First-principles data

Calculations on Hf3ZrO8 (P-1) with r²SCAN yield a static dielectric constant ε_0 of 18.2.
Calculations on BaTeS3(0 1 0) (Pnma) with r²SCAN yield a surface energy of 0.27 J/m².
Calculations on Sr5Zn6As8 (C2/m) with r²SCAN yield a B_0 of 56 GPa.
Calculations on In3AsSe6 (P-1) with HSE yield a calculated smallest valence-to-conduction band separation at the same k-point of 1.95 eV and a calculated SOC-corrected band gap of 1.40 eV.
With r2SCAN+rVV10, we obtain for calcium diazide (Fddd) a mean atomic volume of 12.9 Å³ per atom.
With r²SCAN, we obtain for the (110) surface of MoSi2-type Hf2Cu (I4/mmm) (remark: on (110), next to Hf) a final-state energy for H2O dissociation onto adjacent sites (r2SCAN) of -3.84 eV.
With r2SCAN+rVV10, we obtain for Pb2GeTe2Se2 (P21/m) a heat of formation of -0.37 eV atom⁻¹.
With r²SCAN, we obtain for MnIr2(0 0 1) (Cm) a surface energy of 2.53 J/m².
Calculations on Ti2Ta3W (P-1) with r²SCAN yield a B_0 of 182 GPa.
Calculations on Cr2P5O16 (P2/c) with r²SCAN yield a calculated density of 2.77 g/cm³, a ΔE vs. competing phases of 1 meV per atom and a crystal binding energy relative to isolated atoms of 5.33 eV atom⁻¹.
Calculations on Ta8B11 (Cmcm) with r²SCAN yield a mean atomic volume of 10.2 Å³ per atom.
Calculations on lithium lead triiodide (P2_1/m) with r²SCAN yield a net magnetization of 0.00 μB per atom.
Calculations on Mn2Fe3Al4 (R-3) (no spin) with r²SCAN yield a heat of formation of 0.06 eV atom⁻¹.
Calculations on Lu2Co2Al (Immm) with r²SCAN yield an equilibrium crystal shape (ECS) elongation of 1.01, a flatness of the Wulff construction of 1.19, a mean surface energy of the equilibrium morphology of 1.55 J/m², a ΔE_f (5 nm particle) of -0.124 eV atom⁻¹ and a Wulff shape sphericity Ψ of 0.95.
Calculations on Fe3Sn4 (C2/m) with r²SCAN yield a calculated E_g of 0.00 eV.
With r²SCAN, we obtain for Ti24Al8C16O (P-6m2) (spin-unpolarized) a mean atomic volume of 12.4 Å³ per atom.
With HSE, we obtain for TbCuAsO (P4/nmm) a mean atomic volume of 16.5 Å³ per atom.
Calculations on Ti6BN3(1 0 -3) (P2_1/m) with r²SCAN yield a surface energy of 2.33 J/m².
With r²SCAN, we obtain for the (01-12) surface of Ba3Ir2O9 (R-3c) an E_vac − E_VBM of 5.25 eV.
Calculations on AuCd3 (P6_3cm) with r2SCAN+rVV10, harmonic yield a lowest zone-center optical phonon frequency from r2SCAN (imaginary modes shown as negative) of -14 1/cm, a max. phonon frequency at q = 0 (r2SCAN, without NAC) of 163 1/cm, a softest cell-doubling zone-boundary phonon in r2SCAN (imaginary frequencies given as negative) of -2 1/cm, a max. imag. phonon freq. (r2SCAN, listed as negative, 0 if none) of -14 1/cm and an ω_max (r2SCAN) of 167 1/cm.
Calculations on CaPdTeO6 (P-31c) with r2SCANh yield a calculated smallest valence-to-conduction band separation at the same k-point of 3.25 eV, a calculated density of 5.33 g/cm³ and a ΔE vs. competing phases of -56 meV per atom.
With r²SCAN, we obtain for Bi3Cu4InW8O32 (P-1) a net magnetization of 0.00 μB per atom.
Calculations on the (011) surface of AuSi29N40 (P1) with r²SCAN yield a surface energy of 2.28 J/m².
Calculations on Sc5MgGa3(11-22) (P6_3/mcm) with r²SCAN yield an E_vac − E_F of 3.67 eV.
Calculations on Nb2RuB2(1 1 1) (P4/mnc) with r²SCAN yield a surface energy of 2.97 J/m².
With r2SCAN, against HSE06's band edges, we obtain for a substitutional vanadium impurity at the Al site in BaAlBO4 (Cm) a donor level below the CBM of 2.77 eV, an acceptor charge transition level referenced to the VBM of 4.97 eV and a depth of the deepest CTL from the closest band edge of 2.77 eV.
Calculations on Sc2V4O9 (P-3c1) with r²SCAN yield a heat of formation of -3.01 eV atom⁻¹.
Calculations on cubic cadmium thioindate with r2SCAN+rVV10 yield a calculated density of 4.86 g/cm³, a ΔE vs. competing phases of -43 meV per atom and a crystal binding energy relative to isolated atoms of 3.52 eV atom⁻¹. Experiment gives it a density of 4.93 g/cm³ (spinel).
With r²SCAN, we obtain for Sr6CaZr(BO3)6 (R-3) a heat of formation of -3.13 eV atom⁻¹.
With r²SCAN, we obtain for LaCuSn(10-13) (P6_3/mmc) a surface energy of 1.06 J/m².
With r2SCAN+rVV10, we obtain for Zn3TeSe2(01-14) (P3m1) a surface energy of 0.48 J/m².
With derived from a search for surface states (r2SCAN), we obtain for Ga2Ti2O7 (P2_1/c) a bulk bandgap retention at the surface with a semilocal functional of 84 %.